First-principles data

According to r²SCAN, diselenium dichloride [P2₁/c, no. 14] has a r2SCAN band gap without spin-orbit coupling of 2.24 eV.
According to r2SCAN+rVV10, CPO₂NF₂ [I-4, no. 82] has a ΔE_hull of 102 meV per atom, a cohesive energy Ec of 5.05 eV/atom and a density ρ of 2.18 g cm⁻³.
According to r²SCAN, La3Pd2Ga9 [Immm] has a volume-normalised absorption cross-section of a small spherical particle in water over 400–700 nm of 13 μm²/μm³ and a volume-normalised absorption cross-section of a small spherical particle in water over 700–1350 nm of 3.8 μm²/μm³.
According to r²SCAN, CoNi2Rh [I4/mmm] has a DOS at the Fermi level of 0.74 per eV per atom.
According to r²SCAN, BaCaMg [Imma, no. 74] has a formation energy of 0.0 eV/atom.
According to r2SCAN+rVV10, TiNbS₄ [C2/m, no. 12] has a G-modulus of 33.4 GPa, a Young's modulus of 80.6 GPa, a Poisson ratio of 0.21, a density ρ of 3.85 g cm⁻³, a bulk modulus (K) of 36.6 GPa and an AU of 3.9.
According to r²SCAN, Ag₂Cr₃TaS₈ [P1, no. 1] has a calculated Eg^dir of 1.05 eV and a calculated fundamental gap including spin–orbit effects of 0.97 eV.
At the r²SCAN level, LaTiOSe2 [C2/m] shows a Weiss temperature θW of -16 K.
At the r²SCAN level, Rh₄SnGe₃ [Pm, no. 6] (remark: metallic, and in good metals electrons carry most of the heat) shows a B/G of 2.95, a speed of longitudinal sound waves of 4.69 km s⁻¹, a transverse elastic wave velocity vt of 2.27 km s⁻¹, an average sound velocity of 2.55 km s⁻¹, a T_Debye of 301 K and a glass limit of κ_lat of 0.81 W/m·K.
According to r²SCAN, VRh₂Zn [Fm-3m, no. 225] has a number of electrons in occupied 3d states per V atom of 3.8, a V 3d-band center vs. EF (occupied states) of -2.64 eV, a number of electrons in occupied 4d states per Rh atom of 8.4, a Rh 4d-band center vs. EF (occupied states) of -3.25 eV, a number of electrons in occupied 3d states per Zn atom of 10 and a Zn 3d-band center vs. EF (occupied states) of -7.45 eV.
According to r²SCAN, Hf₃NiIr₂Ga₂Al [Amm2, no. 38] has a 5d-projected local density of states at the Fermi level per eV per hafnium atom of 0.27, a 3d-projected local density of states at the Fermi level per eV per nickel atom of 0.18, a 5d-projected local density of states at the Fermi level per eV per iridium atom of 0.15, a 4s-projected local density of states at the Fermi level per eV per gallium atom of 0.006, a 4p-projected local density of states at the Fermi level per eV per gallium atom of 0.16 and a 3p-projected local density of states at the Fermi level per eV per aluminum atom of 0.15.
At the r2SCAN+rVV10 level, InAlF6 [C2/m] shows an Al NQCC (absolute value) of 2.41 MHz and a highest-frequency Al NQR line of 0.669 MHz.
At the r²SCAN level, Li₃Ca₂USe₆ [C2/m, no. 12] shows an electron mass parallel to the a-axis of 4.2 m0 and a b-axis electron effective mass of 4.3 m0.
According to r2SCAN+U, TlFePaO₅ [P-1, no. 2] has a hole effective mass along b of 2.4 m0, a hole effective mass at 10 degrees from the direction perpendicular to the bc plane of 16 m0 and a mh* (10° from c*) of 42 m0.
At the r²SCAN level, Ba₂Pt₇Ga₁₂ [P-6, no. 174] shows a ρ × λ (worst axis) of 46.5 ×10⁻¹⁶ Ω m².
At the r²SCAN level, MgRu2Ge [Cmcm] shows a Ru NQCC (absolute value) of 18.4 MHz, a highest-frequency Ru NQR line of 5.14 MHz, an electric field gradient Vzz at Ge of 9.10 ×10²¹ V/m², a Ge quadrupolar asymmetry parameter ηQ of 0.91, a Ge NQCC (absolute value) of 43.1 MHz and a highest-frequency Ge NQR line of 6.68 MHz.
According to r2SCAN+rVV10, Zr₂TaTe₆ [C2/m, no. 12] has a formation energy of -0.8 eV/atom.
According to r²SCAN, Y₂RuF₂ [I4/mmm, no. 139] has a formation energy of -2.5 eV/atom.
According to HSE, Ba₃Bi₂FeO₉ [P-3m1, no. 164] has a calculated band gap Eg of 0.0 eV.
According to r²SCAN, FeNiPt₂ [I4/mmm, no. 139] has a reflectance at 450 nm of 66 %, a reflectance at 550 nm of 64 %, a reflectance at 633 nm of 65 % and a reflectance at 650 nm of 64 %.
According to r²SCAN, Sr₂InRhO₆ [P2₁/c, no. 14] has a ΔE_hull of 0.0 meV per atom, a cohesive energy Ec of 4.87 eV/atom and a density ρ of 6.23 g cm⁻³.
At the r²SCAN level, V₂Ni₃Pt₄ [C2/m, no. 12] shows a plasma energy ħω_p of 3.37 eV, a vF,rms of 2.65 ×10⁵ m/s, a ρλ of 12.4 ×10⁻¹⁶ Ω m², a plasma frequency along the direction where it is lowest of 2.76 eV, a largest intraband plasma frequency of 3.71 eV and a resistivity × MFP along the best axis of 10.4 ×10⁻¹⁶ Ω m².
At the r²SCAN level, LaNiRhSi₂ [P4/nmm, no. 129] shows a CIE L* of 74, a CIE a* of -4, a b* (CIELAB color) of -1 and a chroma C* of 4.
According to r²SCAN, alpha-neodymium(III) sulfide has a volume of 24 Å³/atom.
According to r²SCAN, Gd₃YO₆ [Cmc2₁, no. 36] has a density ρ of 7.44 g cm⁻³.
According to r2SCAN+rVV10, Cs₂TaCl₄F₂ [C2/m, no. 12] has a hole effective mass along b of 35 m0.
According to r2SCAN+rVV10, C₁₂H₁₀Cl₂N₂O₂ [P-1, no. 2] has a number of electrons in occupied 2p states per C atom of 2.7, a carbon 2p band centre (filled states only, valence band top at zero) of -5.07 eV, a number of electrons in occupied 1s states per H atom of 0.7, a hydrogen 1s band centre (filled states only, valence band top at zero) of -5.37 eV, a number of electrons in occupied 2p states per O atom of 4.4 and an oxygen 2p band centre (filled states only, valence band top at zero) of -4.23 eV.
According to r²SCAN, Ca₂RhPd₃Ge₄ [P-4m2, no. 115] has a G-modulus of 36.9 GPa, a Young's modulus of 99.4 GPa, a Poisson ratio of 0.35, a density ρ of 7.16 g cm⁻³, a bulk modulus (K) of 106 GPa and an AU of 0.19.
According to r2SCAN+rVV10, CsRbGeSe2S [C2/m] has a formation energy of -1.1 eV/atom.
At the r2SCAN+rVV10 shifted to the HSE06 gap level, Ra₃PuSe₇ [Imm2, no. 44] shows a calculated excess of the optical onset over the energy gap of 0.27 eV, a photon energy at which the direct absorption coefficient reaches 10 μm⁻¹ of 1.67 eV, an optical absorption coefficient for vertical transitions at a wavelength of 589 nm of 9.8 per μm and an ideal PCE at 0.5 μm absorber thickness (direct transitions only) of 25.4 %.
At the r²SCAN level, VCoNi₆ [Amm2, no. 38] shows an electric field gradient Vzz at V of -1.46 ×10²¹ V/m², a V quadrupolar asymmetry parameter ηQ of 0.35, a V NQCC (absolute value) of 1.83 MHz, a highest-frequency V NQR line of 0.387 MHz, an electric field gradient Vzz at Co of 0.75 ×10²¹ V/m² and a Co quadrupolar asymmetry parameter ηQ of 0.58.
According to r2SCAN+rVV10, Tl₅S₂I [I4/mcm, no. 140] has an electric field gradient Vzz at S of 2.08 ×10²¹ V/m², a S quadrupolar asymmetry parameter ηQ of 0.01, a S NQCC (absolute value) of 3.49 MHz, a highest-frequency S NQR line of 1.75 MHz, an electric field gradient Vzz at I of 7.72 ×10²¹ V/m² and an I quadrupolar asymmetry parameter ηQ of 0.00.